DFT results

Cu(100) (clean surface), C atom (in C5H5; bonded to H and 2 C, and to Cu of the surface; one of 4 alike) of reacted MgCp2 (split into C5H5Mg (on Cu) and C5H5 (on Cu)), adsorbate coverage of 0.99 per nm² | RPBE ΔSCF on r2SCAN+rVV10 geometries (remark: not checked against measurements; other products may be lower) | core-level C 1s binding-energy shift (relative to C bonded to H, 2 C and Mg in gaseous MgCp2, after adding the adsorbate-free surface's work function): -1.37 eV
amorphous SiO2 with 4.1 OH per nm², C atom (bonded to H, O and 2 C; one of 4 alike) of intact adsorbed Hf(OiPr)4, coverage 0.34 per nm² | r2SCAN ΔSCF on r2SCAN+rVV10 geometries (remark: not checked against measurements; one small patch, and a learned potential made the glass; the surface is metastable, as it has a lower form; at best metastable, as a reacted form is lower) | core-level C 1s binding-energy shift (relative to C bonded to H, O and 2 C in gaseous Hf(OiPr)4): -0.23 eV | initial-state part of the C 1s shift (relative to C bonded to H, O and 2 C in gaseous Hf(OiPr)4): 0.28 eV | final-state (screening) part of the C 1s shift (relative to C bonded to H, O and 2 C in gaseous Hf(OiPr)4): -0.51 eV
bare α-Al2O3(1-102), C atom (in C2H5S; bonded to 3 H and C) of reacted EtSH (split into C2H5S (on Al) and H (on O)), coverage 0.82 per nm² | PBEsol ΔSCF on r2SCAN+rVV10 geometries (remark: not checked against measurements; other products may be lower) | C 1s core-level shift (CLS) with respect to carbon bonded to 3 H and one C in the free ethanethiol molecule: -0.94 eV
clean monoclinic HfO2(-111) surface, C atom (bonded to 3 H and N; C-N 1.46 Å) of intact adsorbed Sn(NMe2)4, adsorbate coverage of 0.76 per nm² | r2SCAN ΔSCF on r2SCAN+rVV10 geometries (remark: not checked against measurements) | C 1s core-electron binding energy shift (ΔCEBE) relative to C attached to 3 H and one N in gaseous Sn(N(CH3)2)4: -0.11 eV | initial-state C 1s binding-energy shift vs. C bound to 3 H and N in gas-phase TDMASn: 1.30 eV | ΔBE_FS(C 1s) vs. C bonded to 3 H and N in gas-phase Sn(N(CH3)2)4: -1.41 eV
nitrided SiO2 on the polar faces of 4H-SiC, C atom (bonded to 4 Si at 1.89 to 1.90 Å; 3.2 Å from the defect's centre; 3.2 Å into the 4H-SiC from the interface at the C face (000-1) of 4H-SiC) at interstitial H (charge +1; 2.3 Å into the 4H-SiC from the interface at the C face (000-1) of 4H-SiC) in a stack | HSE06 ΔSCF (remark: atoms' shifts narrowly missed their lab check; one small model of the interface) | C 1s CLS vs. the same atom with the defect absent: 0.27 eV
Mo(110) (clean surface), C atom (bonded to H, 2 C and Ru; one of 5 alike) of intact adsorbed RuCp2, adsorbate coverage of 0.89 per nm² | PBEsol ΔSCF on r2SCAN+rVV10 geometries (remark: not checked against measurements; partly dissociated, with a bond stretched by over 18%) | EB(C 1s) + Φ(adsorbate-free surface) − EB(C 1s, C bonded to H, 2 C and Ru in RuCp2 gas): -0.74 eV
β-Si3N4(0001) surface with 6.0 OH and 6.0 NH groups per nm², C atom (bonded to 3 H and Ga; one of 3 alike) of intact adsorbed GaMe3, adsorbate coverage of 0.67 per nm² | r2SCAN ΔSCF on r2SCAN+rVV10 geometries (remark: not checked against measurements; the surface is metastable, as it has a lower form) | ΔEB(C 1s) relative to gas-phase TMGa (C bound to 3 H and Ga): -0.78 eV | initial-state part of the C 1s binding-energy shift relative to C bonded to 3 H and Ga in gas-phase GaMe3: 0.14 eV | final-state effect on the carbon 1s binding-energy shift relative to carbon bonded to 3 H and Ga in gas-phase trimethylgallium: -0.92 eV
p(2×2) asymmetric-dimer reconstruction of clean Ge(100), C atom (in C4H10AlO; bonded to 3 H and Al) of the adsorbed product of the step AlMe2(OiPr) → AlMe(OiPr)* + Me*, adsorbate coverage of 0.78 per nm² | HSE06 ΔSCF on r2SCAN+rVV10 geometries (remark: not checked against measurements; the product may have lower forms) | chemical shift of the carbon 1s binding energy relative to carbon bound to 3 H and Al in dimethylaluminium isopropoxide vapour: -1.01 eV
4H-SiC [P63mc], P–Mg defect pair (P_Si–Mg_Si), 4H polytype, charge -1, on the Si site with 4 C at 1.88 to 1.89 Å, atom: C with 1 P at 1.73 Å, 2 Si at 1.85 to 1.86 Å and 1 Mg at 2.11 Å, 1.7 Å from the defect | r2SCAN ΔSCF (remark: such values missed their lab check) | C 1s BE shift referenced to the same crystallographic site in the pristine host: -0.76 eV | C 1s core-level binding energy shift relative to the average over C sites in the perfect crystal: -0.78 eV | initial-state contribution to the C 1s core-level shift relative to the same site in the perfect crystal: -0.75 eV | final-state contribution to the C 1s core-level shift relative to the same site in the perfect crystal: -0.01 eV
amorphous InGaZnO4 with 6.9 OH per nm², C atom (bonded to 3 H and C; one of 2 alike) of intact adsorbed iPrOH, coverage 0.86 per nm² | PBEsol ΔSCF on r2SCAN+rVV10 geometries (remark: not checked against measurements; one small patch, and a learned potential made the glass; the surface is metastable, as it has a lower form) | core-level C 1s binding-energy shift relative to C bonded to 3 H and C in gaseous iPrOH, a mean over 2 such atoms: -0.61 eV
H-terminated Si(100)-(2×1) (one H per dimer atom), C atom (in C2HCoO2; bonded to O and Co; one of 2 alike) of the adsorbed product of the step Si-H* + CoCp(CO)2 → Si-Co(CO)2* + CpH, adsorbate coverage of 0.85 per nm² | r2SCAN ΔSCF on r2SCAN+rVV10 geometries (remark: not checked against measurements; the product may have lower forms; less sure, as electrons probably drifted into a level that the hole pulls down) | core-level C 1s binding-energy shift (relative to C bonded to O and Co in gaseous CoCp(CO)2): -1.96 eV | final-state (screening) part of the C 1s shift (relative to C bonded to O and Co in gaseous CoCp(CO)2): -1.92 eV